Computed values

TiSe₅ [P2₁/m] was studied in r2SCAN+D4, where its visible light transmission (VLT) at 10 nm film thickness equals 45 %, its width of the hyperbolic energy window equals 0.00 eV, its chroma C* equals 8, its CIE 1976 lightness (L*) equals 70, its CIELAB a* equals 3 and its CIE b* equals 8.
Within r2SCAN+rVV10, BaPtP2O7 [Pnna] is found to have a net magnetic moment μ of 0.00 μ_B/atom.
YGaC [Cmcm] was studied in vdW-DF-cx, where its ΔEf equals -0.44 eV/atom.
Ti₂O₃ (titanium(III) oxide) [C2/c] (u: 10.0, double counting: following, bands: r2scan, kelvin: 600, wavelength: 633) was studied in r2SCAN+DMFT at 600 K with U = 10 eV and no U on the anions, paramagnetic, from the conductivity under 0.5 eV (remark: as a metal, which may be false), where its DMFT plasma frequency from the optical conductivity below 0.5 eV equals 2.69 eV.
Within r²SCAN, SrScGe [P4/nmm] is found to have a ρ of 4.13 g/cc, a ΔE vs. competing phases of 36 meV/atom, an E_coh of 3.95 eV/atom and an electronic density of states at the Fermi level N(EF) of 0.12 per eV per atom.
Within r²SCAN, the (131) surface of Ta5W2Mo2B2 [Cmmm] is found to have an electron work function of 4.43 eV.
Ba₄Al₆WO₁₆ [I-4m2] (temperature: 300) was studied in Boltzmann equation in PET-MAD, on a structure that the potential relaxed and DFT didn't, where its mean LTC at 300 K (phonon Boltzmann equation, machine-learned force field) equals 1.95 W/(m·K), its phonon thermal conductivity in the direction of highest conductivity at 300 K from Boltzmann transport calculations with an ML potential equals 1.98 W/(m·K), its lattice thermal conductivity along the least conductive direction at 300 K (BTE, machine-learned potential) equals 1.90 W/(m·K), its ratio of maximum to minimum directional lattice thermal conductivity at 300 K from the Boltzmann transport equation with a machine learning interatomic potential equals 1.04, its directionally averaged lattice thermal conductivity κL of the isotopically pure crystal at 300 K from the phonon BTE with an ML potential equals 1.96 W/(m·K) and its average phonon linewidth-to-frequency ratio at 300 K from the Boltzmann transport equation with a machine-learned interatomic potential equals 7.71 %.
Sc₂MgIr₂Sb₂ [R-3m] was studied in r²SCAN, where its net magnetic moment μ equals 0.00 μ_B/atom.
Within r2SCAN+rVV10, the PbSn₂PoTe₂(310) surface [Pnma] is found to have a surface energy of 0.33 J m-2.
the LiSr₆Y₂O₉(10-11) surface [P-31m] was studied in r²SCAN, where its surface energy equals 0.55 J m-2.
Within HSE, RbMn₄O₈ [P2₁/m] is found to have a computed Eg^dir of 2.13 eV.
AuBi₂ [I4/mmm] was studied in optB86b-vdW, where its atomic volume equals 26.1 Å³/atom.
ordered W₀.₅Mo₀.₅O₂ [Cmmm] (temperature: 100) was studied in r2SCAN+U (remark: without scattering by spins), where its phonon thermal conductivity κph in the direction where it is highest, from the Boltzmann equation with r2SCAN+U at 100 K equals 343.27 W/(m·K), its average lattice thermal conductivity of the isotopically pure crystal at 100 K (BTE, r2SCAN+U) equals 237.49 W/(m·K), its r2SCAN+U phonon thermal conductivity in the a direction at 100 K from Boltzmann transport theory equals 119.27 W/(m·K), its r2SCAN+U phonon thermal conductivity in the b direction at 100 K from the Boltzmann transport equation equals 138.69 W/(m·K) and its r²SCAN+U Boltzmann transport lattice thermal conductivity κ_lat along [001] at 100 K equals 343.27 W/(m·K).
Mg₃Sb₂Se₆ [C2/m] was studied in r²SCAN, where its net magnetic moment μ equals 0.00 μ_B/atom.
Within TASK, antifluorite magnesium stannide is found to have a computed direct–fundamental bandgap difference (TASK) of 2.20 eV.
La₇Mo₇O₃₀ [R3] was studied in r2SCAN+U, where its ΔEf equals -2.84 eV/atom.